Calculated properties

Q: What does optB88-vdW give for a neutral Pd vacancy (next to 7 Ga, 1 Hf and 6 Pd) in HfPd3Ga2 (space group P-3m1) (36-atom cell)?
A: The DOS within ~0.4 eV of EF is 0.468 states/eV per atom.